Computed values

[DFT (LDA)] orthorhombic Ga3AlN2As2 [Cmm2], -0.5% isotropic strain within the (001) plane: N(E) within ~0.2 eV of E_F = 0.142 states/eV per atom
[DFT-PBE] FeNiGe2 [Pmc21]: N(E) within ~0.2 eV of E_F = 0.768 states/eV per atom, spin polarization around the Fermi energy = -53.17 %, maximum spin magnetic moment on a single atom = 1.202 μB
[RPBE] orthorhombic MoMnO4 [Cmmm]: N(E) within ~0.2 eV of E_F = 0.340 states/eV per atom, spin polarization around the Fermi energy = 32.02 %, maximum spin magnetic moment on a single atom = 3.777 μB
[DFT-PBEsol] orthorhombic TaWRu2 [Pmmm], P = 5 GPa: N(E) within ~0.2 eV of E_F = 1.029 states/eV per atom, average Fermi velocity = 4.349 10⁵ m/s
[DFT (r2SCAN)] LuYZrTa [Pmm2], at 2 GPa: N(E) within ~0.2 eV of E_F = 0.919 states/eV per atom, average Fermi velocity = 2.674 10⁵ m/s
[RPBE] A15 Nb3Ge [Pm-3n], +2% biaxial strain in the (110) plane: N(E) within ~0.2 eV of E_F = 1.224 states/eV per atom
[PBE+SOC] rhombohedral TaNbFe4In2 [R-3m], +1.2% isotropic strain within the (0001) plane (remark: doubtful): N(E) within ~0.2 eV of E_F = 0.209 states/eV per atom
[DFT-PBEsol] hexagonal TiS [P-6m2] (remark: doubtful): N(E) within ~0.2 eV of E_F = 0.201 states/eV per atom
[PBE+D2] InB3N4 [P-6m2]: N(E) within ~0.2 eV of E_F = 0.084 states/eV per atom
[DFT-PBEsol] orthorhombic Co3Pd3In2Bi2 [Pmm2]: N(E) within ~0.2 eV of E_F = 0.752 states/eV per atom, spin polarization around the Fermi energy = -26.93 %, maximum spin magnetic moment on a single atom = 1.325 μB
[DFT (LDA)] orthorhombic Ti2TaPd3Ge3 [Amm2]: N(E) within ~0.2 eV of E_F = 0.507 states/eV per atom
[DFT (LDA)] Hf2P3I3 [Pm], +1.6% biaxial strain in the (001) plane, other dimensions held: N(E) within ~0.2 eV of E_F = 0.186 states/eV per atom
[DFT-PBE] ZnBi2TiO6 [P4/mmm]: N(E) within ~0.2 eV of E_F = 0.064 states/eV per atom, total energy with respect to the P4mm structure = 222.0 meV atom⁻¹
[DFT (LDA)] trigonal CuCo2AuSn2 [P-3m1]: N(E) within ~0.2 eV of E_F = 0.739 states/eV per atom
[DFT (r2SCAN)] TaNb2WRu2 [P4mm], -0.75% biaxial strain in the (110) plane: N(E) within ~0.2 eV of E_F = 0.778 states/eV per atom, strain energy per atom = 2.283 meV atom⁻¹, average in-plane stress (σ_xx + σ_yy)/2 (tensile > 0) = -2.889 GPa
[DFT (LDA)] orthorhombic AgCuHg [Imma]: N(E) within ~0.2 eV of E_F = 0.303 states/eV per atom
[DFT (LDA)] rhombohedral Ga2Se2Te [R3m]: N(E) within ~0.2 eV of E_F = 0.309 states/eV per atom
[AM05] rock-salt NbC [Fm-3m], with the lattice vectors of NbN: N(E) within ~0.2 eV of E_F = 0.341 states/eV per atom, average Fermi velocity = 8.536 10⁵ m/s
[DFT (LDA)] rhombohedral PbSiSb2 [R3m], P = 1 GPa (remark: doubtful: the k-mesh, or the interpolation on it, may be too coarse): N(E) within ~0.2 eV of E_F = 0.356 states/eV per atom
[DFT (r2SCAN)] tetragonal Sr2TaSnO6 [P4/mmm]: N(E) within ~0.2 eV of E_F = 0.181 states/eV per atom
[DFT-PBEsol] tetragonal PdPb2 [I4/mcm], -1% isotropic strain within the (001) plane: N(E) within ~0.2 eV of E_F = 0.486 states/eV per atom, strain energy per atom = 1.866 meV atom⁻¹, average in-plane stress (σ_xx + σ_yy)/2 (tensile > 0) = -1.290 GPa
[DFT-PBE] monoclinic Ag2Cu3InSn2 [Pm], +2% strain along the [010] axis, no transverse cell relaxation: N(E) within ~0.2 eV of E_F = 0.321 states/eV per atom, strain energy per atom = 2.146 meV atom⁻¹, uniaxial normal stress (compression negative) = 1.919 GPa
[revPBE] cubic PtInSn [F-43m], +3.6% [001] uniaxial strain: N(E) within ~0.2 eV of E_F = 0.317 states/eV per atom, average Fermi velocity = 10.26 10⁵ m/s
[DFT-PBE] trigonal Ag2CuAl [P3m1], P = 5 GPa: N(E) within ~0.2 eV of E_F = 0.203 states/eV per atom
[DFT-PBE] β-tin Si, +4.5% [110] uniaxial strain: N(E) within ~0.2 eV of E_F = 0.359 states/eV per atom, average Fermi velocity = 12.91 10⁵ m/s, strain energy per atom = 15.68 meV atom⁻¹, uniaxial normal stress (compression negative) = 6.441 GPa
[DFT (r2SCAN)] orthorhombic Ni2InSb [Pmm2], P = 4 GPa: N(E) within ~0.2 eV of E_F = 0.378 states/eV per atom, average Fermi velocity = 5.371 10⁵ m/s
[DFT-PBEsol] cubic Mn3RhN [Pm-3m], P = 6 GPa: N(E) within ~0.2 eV of E_F = 1.192 states/eV per atom
[RPBE] tetragonal LiLaZn4Ge4 [P4mm], -3% [110] uniaxial strain: N(E) within ~0.2 eV of E_F = 0.181 states/eV per atom
[PBE+rVV10L] TiSi [Cmmm], -2.4% uniaxial strain along [001]: N(E) within ~0.2 eV of E_F = 0.611 states/eV per atom, uniaxial normal stress (compression negative) = -4.359 GPa
[DFT-PBE] monoclinic Sb4P3Cl3 [Cm]: N(E) within ~0.2 eV of E_F = 0.422 states/eV per atom
[DFT (LDA)] NbTaCSi [R3m], at 5 GPa: N(E) within ~0.2 eV of E_F = 0.658 states/eV per atom, average Fermi velocity = 4.938 10⁵ m/s
[DFT-PBE] tetragonal Fe2Co2N [P4/mmm], +1.6% (001) biaxial strain, out-of-plane dimension fixed: N(E) within ~0.2 eV of E_F = 0.919 states/eV per atom, spin polarization around the Fermi energy = -62.46 %, maximum spin magnetic moment on a single atom = 2.304 μB, strain energy per atom = 7.431 meV atom⁻¹, average in-plane stress (σ_xx + σ_yy)/2 (tensile > 0) = 6.761 GPa